Q: What does rev-vdW-DF2 give for Pb2Mg2S3Se (P3m1) (remark: doubtful: it includes the strain energy of another functional's geometry)?
A: The formation energy is -0.9 eV/atom.

Q: What does SevenNet-0 (machine-learned potential) give for ordered Si0.5Ge0.5 (Cm)?
A: The formation energy is 0.0 eV/atom.